| Compound | Symmetry | System | Functional | Remark | Result |
|---|---|---|---|---|---|
| rhombohedral SnSiGe$_2$ | R3m, no. 160 | -1% equibiaxial strain in (10-10) | GFN1-xTB (tight binding) | - | ΔE vs. the undeformed cell 1.829 meV/atom; average in-plane stress (tensile positive) -1.170 GPa |
| orthorhombic TiTaO$_4$ | Cmmm, no. 65 | - | PET-OMat-S (machine-learned potential) | - | volume per atom 11.5 Å^3/atom |
| orthorhombic ZrTi$_3$S$_8$ | C222, no. 21 | - | r2SCAN meta-GGA | - | a 6.919 Å; lattice parameter b 10.55 Å; lattice parameter c 6.927 Å; calculated density 3.226 g cm⁻³; average nearest-neighbour interatomic distance 2.414 Å; min. Zr–1NN distance 2.517 Å |
| tetragonal MgSn$_5$O$_6$ | P4mm, no. 99 | - | rev-vdW-DF2 | - | electron band mass 0.40 m₀ |
| orthorhombic ZrWO$_5$ | Pmn2$_1$, no. 31 | - | PET-OMAD-S (machine-learned potential) | - | volume per atom 14.3 Å^3/atom |
| InGa5PAs5 | Cm | - | MACE-MPA-0+D3(BJ) (machine-learned potential) | - | Debye temperature (elastic) 293.5 K |
| orthorhombic CuBiSe$_2$ | Pmmn, no. 59 | +1.6% equibiaxial strain in (010) | PBE+D3(BJ) | - | volume per atom 23.3 Å^3/atom |
| tetragonal Cs$_2$AuBiI$_6$ | P4/mmm, no. 123 | - | DFT (PBE) | doubtful | electronic DOS in a window of about ±0.2 eV centered on the Fermi energy 0.199 states/eV per atom |
| trigonal YCuOTe | P3m1, no. 156 | - | LDA (VWN) | - | calculated electronic band gap 0.00 eV |
| MoSSe | - | sheet | HSE06 hybrid DFT | - | calculated minimum direct energy gap 2.231 eV |
| rhombohedral Bi$_2$STe$_2$ | R3m, no. 160 | - | PBE+D3(BJ) | - | E$_f$ -0.28 eV/atom |
| monoclinic InVTe$_4$ | P2$_1$/m, no. 11 | NSP calculation | PBE+D3(BJ) | - | a 6.872 Å; lattice parameter b 3.603 Å; lattice parameter c 13.01 Å; calculated density 7.100 g cm⁻³; average nearest-neighbour interatomic distance 2.768 Å |